formula & symmetry & case & functional & result \\
\hline
InGa$_{2}$Sb$_{2}$As & P3m1 & (11$\bar{2}$0) facet, film thickness 4.3 Å & DFT (PBE) & ionization potential (IP) 4.8 eV \\
merenskyite (PdTe$_{2}$) & - & neutral interstitial B atom ($\mathrm{B_{i}}$), 27-atom supercell, Te-rich conditions & DFT (PBEsol) & formation energy 2.2 eV \\